{"formula": "WSe2 (5 layers) in stacking configuration AbA→BcB→CaC→AbA→CaC", "case": "sites lettered from the bottom, anions in capitals", "xc": "rev-vdW-DF2", "remark": "not checked against measurements; sensitive to the choice of valence shells", "areal binding energy per interlayer interface [meV/Å^2]": 22.48}
{"formula": "bare Ta(110)", "case": "C atom (in C14H17Ru; bonded to 3 C and Ru; one of 2 alike) of reacted Ru(EtCp)2 (split into C14H17Ru (on Ta) and H (on Ta)), coverage 0.81 per nm²", "xc": "r2SCAN+rVV10", "remark": "other products may be lower", "min. C-C bond distance [Å]": 1.40, "max. C-C bond distance [Å]": 1.49, "C–Ru bond length [Å]": 2.43, "vertical distance above the highest heavy atom of the adsorbate-free surface [Å]": 3.4}
{"formula": "(111) surface of CaF2", "case": "ligand transfer F* + HBr → Br* + HF, which hands Br to a top Ca atom (originally bonded to 7 F), 1.52 nm² cell", "xc": "HSE06-D3(BJ)//r2SCAN+rVV10", "remark": "r2SCAN+rVV10 missed its lab check on barriers; a barrierless path may exist; a higher saddle may lie on the way; the saddle covers only a later part of the step; the saddle covers only part of the step", "reverse activation energy from the adsorbed products [eV]": 0.34}
{"formula": "V_O near the a-Al2O3/1L-MoS2 interface", "case": "2.1 Å into the amorphous Al2O3 from interface 1, total charge 0, reaction: the O vacancy + H2 → 2 H on its cations", "xc": "r2SCAN+rVV10", "remark": "one path at one site in one model; may include a change elsewhere in the stack; not checked against measurements", "energy barrier from the initial state to the transition state [eV]": 0.40, "backward barrier [eV]": 1.39, "reaction energy, ΔE [eV]": -1.00}
{"formula": "hexagonal lanthanum(III) oxide", "sg": "P-3m1, trigonal", "case": "native O interstitial neighboring a native O interstitial (O_i–O_i), charge -1, spin 1/2, about C1 symmetry, nucleus: La with 7 O at 2.34 to 2.75 Å, 4.83 Å from the atom with the most spin", "xc": "PBEsol on HSE06 geometries", "remark": "this charge is never the stable one; the isotropic part lacks core polarization", "isotropic hyperfine constant a_iso of ¹³⁹La [MHz]": 36.7, "¹³⁹La dipolar hyperfine term A_dip (A∥ = A_iso + 2A_dip) [MHz]": 10.7}
{"formula": "a free-standing (001) film of 2 cation layers cut from tetragonal (P42/nmc) HfO2", "case": "indexed on a 3.6 × 3.6 × 5.2 Å cell, with 2 H2O taken up on each face per 25 Å² cell", "xc": "HSE06 on r2SCAN+rVV10 geometries", "remark": "this method missed its lab check; it may have no barrier to the lower form; sensitive to the arrangement of H; only metastable; the k-mesh can miss a band edge", "ionisation energy I from bulk E_v at the face with higher E_vac [eV]": 6.59, "ionisation potential from the bulk valence band maximum at the lower-vacuum-level face [eV]": 6.08}
{"formula": "outward B transport at the MnP-type RhSi(011) surface terminated by Si", "case": "axes b < a < c, 1.3 B atoms/nm², from its most stable site up to 2.15 Å deep to that on the surface", "xc": "BEEF-vdW on rescaled rev-vdW-DF2 geometries", "remark": "not checked against measurements; metastable, as a structure with a displaced host atom lies lower", "zero-point-exclusive overall barrier height [eV]": 0.68}
{"formula": "α-cristobalite SiO2(101) slab with a surface concentration of 4.9 F atoms per nm²", "case": "ligand transfer F* + Al(C2H5)3 → C2H5* + AlF(C2H5)2, which hands C2H5 to a top Si atom (originally bonded to 3 O and 1 F), 1.63 nm² cell", "xc": "transition-state theory on rev-vdW-DF2//r2SCAN+rVV10", "remark": "r2SCAN+rVV10 missed its lab check on barriers; a higher saddle may lie on the way", "common logarithm of the elementary-step rate constant in s⁻¹ at 150 °C, referenced to the adsorbed state": 2.4, "common logarithm of the elementary-step rate constant in s⁻¹ at 250 °C, referenced to the adsorbed state": 4.1, "common logarithm of the elementary-step rate constant in s⁻¹ at 350 °C, referenced to the adsorbed state": 5.3}
{"formula": "Si-substituted Al site at the metastable Al-terminal θ-CuAl2(001)–N-terminal WC-type TaN(0001) coincidence-lattice interface", "case": "one solute atom per 1.08 nm², matched at 3:15 surface cells, rotated by 15°, TaN strained by 0.1% and -3.7%", "xc": "r2SCAN meta-GGA", "remark": "not checked against measurements; an idealized interface, with no sites tried inside the TaN; the clean interface may be only metastable; a lower structure may exist", "minimum segregation energy over all sites, relative to a substitutional site in bulk CuAl2 (negative if bound) [eV]": -0.42}
{"formula": "boron monoarsenide", "sg": "F-43m, cubic", "case": "(111) surface plane, 19.3 Å slab, relaxed in the 1×1 cell, cut between atomic planes 2.07 Å apart, with B outermost on one side and As on the other, on the side cut with B outermost, for the As atom 0.42 Å below the outermost atom", "xc": "r2SCAN meta-GGA", "remark": "may depend on the slab's thickness", "outward displacement from the ideal bulk position [Å]": 0.05, "in-plane displacement from the bulk position [Å]": 0.00, "Bader effective charge Q [e]": -0.25, "minimum As-B distance [Å]": 1.999, "local magnetic moment [Bohr magnetons]": 0.04}
{"formula": "Si4O5N2 (amorphous)", "case": "reaction Si-N + H2 → Si-H + H-N of one molecule with one Si-N bond, at one 1.73 Å bond picked as typical, with the attacked Si bonded to 2 O and 2 N, and the leaving N to 3 Si at angles of 131° and 131° to the bond", "xc": "r2SCAN on r2SCAN+rVV10 geometries", "remark": "not checked against measurements; a learned potential made the glass", "energy of the pre-reaction complex relative to the gas-phase molecule and the bare glass [eV]": -0.03}
{"formula": "non-polar orthorhombic HfO2 (space group Pbcn) co-doped with 6.25 cat.% Sr and 6.25 cat.% W", "case": "stress-free, one quasi-random Hf28Sr2W2O64 cell", "xc": "r2SCAN meta-GGA", "remark": "not checked against measurements", "smallest pseudocubic lattice constant [Å]": 4.943, "length of the middle pseudocubic axis [Å]": 5.227, "longest pseudocubic lattice constant [Å]": 5.738}
{"formula": "amorphous In-Ga oxide (In:Ga = 1:5)", "case": "O atom (bonded to 1 In and 2 Ga; 2.79 Å from the defect) at an O vacancy holding one H (charge +1; as H on metal; the missing O was bonded to 1 In and 2 Ga; nearest metals Ga at 1.6 Å, Ga at 2.0 Å, In at 2.5 Å, Ga at 3.3 Å and Ga at 3.6 Å)", "xc": "r2SCAN meta-GGA", "remark": "not checked against measurements; a learned potential made the glass; without the cell's charged background, about 0.2 eV higher per unit of positive charge; with the core hole its sign may differ", "O 1s BE shift (initial state only) vs. mean O BE of the defect-free film [eV]": -0.14, "initial-state O 1s core-level shift (CLS) from the same atom's binding energy in the pristine structure [eV]": 0.20}
{"formula": "the gas-phase reaction ZrCp(OH)3 → ZrCp(OH)2 + OH", "xc": "a collision-limit estimate on r2SCAN-D4//PBE0-D3(BJ)", "remark": "not checked against measurements", "log₁₀ of the upper-bound high-pressure-limit rate coefficient in s⁻¹ at 200 °C": -35.5, "log₁₀ of the upper-bound high-pressure-limit rate coefficient in s⁻¹ at 300 °C": -26.3, "log₁₀ of the upper-bound high-pressure-limit rate coefficient in s⁻¹ at 400 °C": -19.8}
{"formula": "diamond cubic elemental silicon", "sg": "Fd-3m, cubic", "case": "interstitial Ar (Ar_i), neutral", "xc": "PBEsol (partly with r2SCAN force constants) + T-matrix", "remark": "not checked against measurements", "f_res,min from the phonon scattering phase shifts, sharp or broad resonance [THz]": 6.3}
{"formula": "clean GaAs(110)", "case": "C atom (bonded to 3 H and N; one of 8 alike) of intact adsorbed Zr(NMe2)4, coverage 0.74 per nm²", "xc": "r2SCAN+rVV10", "shortest C-H bond distance [Å]": 1.09, "length of the longest carbon–hydrogen bond [Å]": 1.10, "C–N bond length [Å]": 1.45, "vertical distance above the highest heavy atom of the adsorbate-free surface [Å]": 4.4}
{"formula": "a-Al2O3-coated a-SiO2", "case": "Al atom (bonded to 4 O at 1.71 to 1.83 Å; 3.0 Å from the defect's centre; 5.4 Å into the amorphous Al2O3 from the interface) at an O vacancy (charge 0; 5.2 Å into the amorphous Al2O3 from the interface) in a stack", "xc": "HSE06 ΔSCF", "remark": "atoms' shifts narrowly missed their lab check; one small model of the interface; the frozen core made Al's shifts 12% off in test molecules", "Al 2p BE shift (reference: mean peak position inside the amorphous Al2O3, defect absent) [eV]": 0.33}
{"formula": "diffusion of the substitutional Si–Al-vacancy pair along the Σ3 (111)[1-10] STGB of CsCl-type IrAl", "xc": "RPBE", "remark": "not checked against measurements", "ΔE_m ([1-10]) [eV]": 1.69, "ΔE_m ([11-2]) [eV]": 1.69, "excess migration barrier over bulk for the easiest direction [eV]": -0.63, "migration barrier in the easiest direction minus the bulk's, plus the segregation energy [eV]": 0.05}
{"formula": "amorphous InGaZnO4 with 6.9 OH per nm²", "case": "band of the O-H stretch of hydrogen-bonded OH bonded to Sn (one mode per cell) at the reacting site after the step O-SnMe3* + H2O → O-SnMe2(OH)* + CH4 (earlier: SnMe4 binds at O-H and loses Me as CH4), 1.2 nm² cell", "xc": "r2SCAN+rVV10", "remark": "not checked against measurements; one small patch, and a learned potential made the glass; the product may have lower forms", "infrared intensity I_⊥ (per cell, field perpendicular to the surface plane) [km/mol]": 14}
{"formula": "non-crystalline Ga-Zn oxide of metal composition Ga:Zn = 1:1", "case": "O atom (bonded to 2 Ga and 1 Zn; 2.67 Å from the defect) (the higher in shift of 2 such) at an O vacancy (charge 0; the missing O was bonded to 3 Ga; nearest metals Ga at 1.6 Å, Ga at 1.7 Å, Ga at 2.4 Å, Zn at 3.0 Å and Zn at 3.4 Å)", "xc": "r2SCAN meta-GGA", "remark": "not checked against measurements; a learned potential made the glass; with the core hole its sign may differ", "O 1s BE shift (initial state only) vs. mean O BE of the defect-free film [eV]": 0.30, "initial-state O 1s core-level shift (CLS) from the same atom's binding energy in the pristine structure [eV]": 0.45}
{"formula": "the aqueous conversion of [NiF4(H2O)2]⁻ (octahedral, doublet) to [NiF4(H2O)]⁻ (square pyramidal, doublet)", "case": "balanced by liquid water", "xc": "PBE0-D3(BJ)/SMD//B3LYP-D4 with no outer waters", "remark": "not checked against measurements", "standard Gibbs free energy change at 25 °C [kJ mol⁻¹]": 7.8}
{"formula": "amorphous 2:3:1 indium-gallium-zinc oxide", "case": "O atom (bonded to 2 In and 1 Ga; 3.42 Å from the defect) at interstitial H (charge -1; as H on metal; nearest metals Ga at 1.9 Å, In at 1.9 Å, Ga at 3.0 Å, Ga at 3.2 Å and Ga at 3.3 Å)", "xc": "r2SCAN meta-GGA", "remark": "such values missed their lab check; a learned potential made the glass; usually not the lowest form at this charge", "electric quadrupole coupling constant C_Q of the O-17 nucleus [MHz]": 2.79, "EFG asymmetry parameter η": 0.35}
{"formula": "gas-phase ligand exchange Ni(dmap)2 + SiH(CH3)3 → NiH(dmap) + Si(CH3)3(OCH(CH2N(CH3)2)(CH3))", "case": "dmap: 1-dimethylamino-2-propoxide", "xc": "PBE0-D3(BJ)//ωB97X-D3(BJ)", "remark": "not checked against measurements", "ΔH‡ (298 K, singlet path, vs. separated reactants) [kJ mol⁻¹]": 69.8}
{"formula": "amorphous 1:3:6 indium-gallium-zinc oxide", "case": "O atom (bonded to 2 Ga and 1 Zn at 1.82 to 2.02 Å), defect-free, quenched sample 8", "xc": "LAK on r2SCAN geometries", "remark": "such values missed their lab check; a learned potential made the glass", "electric quadrupole coupling constant C_Q of the O-17 nucleus [MHz]": 5.38}